Simulation summary

1. bare (111)-oriented silver surface, surface Ag atom (bonded to H and 9 Ag; 0.1 Å above the adsorbate-free surface's top heavy atom; one of 3 alike) beside the adsorbed product of the step H2O → OH* + H* (H2O dissociates at a bond to H), adsorption density 0.87 nm⁻²: RPBE ΔSCF on r2SCAN+rVV10 geometries (remark: the product may have lower forms) core-level Ag 3d5/2 binding energy (from the Fermi level, calibrated to one measured line) 368.26 eV, core-level Ag 3d5/2 binding-energy shift (relative to the substrate's own line) -0.05 eV